1. WC-type VN in P-6m2: r2SCAN meta-GGA formation energy ΔE_cp relative to the most competing phases -188 meV atom⁻¹, DOS at E_F 0.10 per eV per atom
2. PtTh2Cl2 in P-3m1, #164: r²SCAN+rVV10 formation energy ΔE_cp relative to the most competing phases 31 meV atom⁻¹, DOS at E_F 0.46 per eV per atom
3. LaBC3 in Pbam: DFT (PBE) formation energy ΔE_cp relative to the most competing phases 57 meV atom⁻¹, cohesive energy (E_coh) 7.02 eV atom⁻¹, DOS at E_F 0.23 per eV per atom
4. Na5AuAs2 in R-3m: r²SCAN+rVV10 formation energy ΔE_cp relative to the most competing phases 2 meV atom⁻¹
5. Mn2NiGe in P4/mmm, #123: r2SCAN meta-GGA formation energy ΔE_cp relative to the most competing phases 36 meV atom⁻¹, DOS at E_F 0.57 per eV per atom
6. ScGa in Pm-3m: r2SCAN meta-GGA formation energy ΔE_cp relative to the most competing phases 52 meV atom⁻¹
7. VO2F in Cmcm, #63: r²SCAN+rVV10 formation energy ΔE_cp relative to the most competing phases 38 meV atom⁻¹
8. NaHS in P3_112, #151: r2SCAN meta-GGA formation energy ΔE_cp relative to the most competing phases 13 meV atom⁻¹
9. Lu3PdAl5 in P-62m: r2SCAN meta-GGA formation energy ΔE_cp relative to the most competing phases -22 meV atom⁻¹, DOS at E_F 0.27 per eV per atom
10. Pd2P2O7 in C2/m: r2SCAN meta-GGA formation energy ΔE_cp relative to the most competing phases 26 meV atom⁻¹
11. AgCrF3 in C2/c, #15: r²SCAN+U formation energy ΔE_cp relative to the most competing phases 376 meV atom⁻¹
12. Ca2AlCl7 in C2, #5: r2SCAN meta-GGA formation energy ΔE_cp relative to the most competing phases 30 meV atom⁻¹
13. Ba4Fe3HfO12 in Im-3, #204: r2SCAN meta-GGA formation energy ΔE_cp relative to the most competing phases 47 meV atom⁻¹
14. RbFeSiO4 in Pna2_1, #33: r²SCAN+U formation energy ΔE_cp relative to the most competing phases -20 meV atom⁻¹
15. TlAlTe2 in I4/mcm, #140: r2SCAN meta-GGA formation energy ΔE_cp relative to the most competing phases -84 meV atom⁻¹
16. Ta2ReN2 in I4/mmm, #139: r2SCAN meta-GGA formation energy ΔE_cp relative to the most competing phases 87 meV atom⁻¹
17. CrBrCl in Pmn2_1, #31: r²SCAN+rVV10 formation energy ΔE_cp relative to the most competing phases 14 meV atom⁻¹
18. CsNbN2 in P4_12_12, #92: DFT (PBE) formation energy ΔE_cp relative to the most competing phases -172 meV atom⁻¹
19. As2O3 in P-1, #2: r²SCAN+D4 formation energy ΔE_cp relative to the most competing phases 23 meV atom⁻¹
20. K5CuAs2 in P6_3/mmc, #194: r²SCAN+rVV10 formation energy ΔE_cp relative to the most competing phases -3 meV atom⁻¹, cohesive energy (E_coh) 2.32 eV atom⁻¹
21. Cs4Rb3Ni2F11 in I4mm, #107: r²SCAN+U formation energy ΔE_cp relative to the most competing phases 5 meV atom⁻¹
22. Ir2NiSi in Pnma, #62: r2SCAN meta-GGA formation energy ΔE_cp relative to the most competing phases 24 meV atom⁻¹, DOS at E_F 0.27 per eV per atom
23. Tl2CdF4 in C2/m: r2SCAN meta-GGA formation energy ΔE_cp relative to the most competing phases 39 meV atom⁻¹
24. KPtSi3 in I4mm, #107: r2SCAN meta-GGA formation energy ΔE_cp relative to the most competing phases 107 meV atom⁻¹, DOS at E_F 0.41 per eV per atom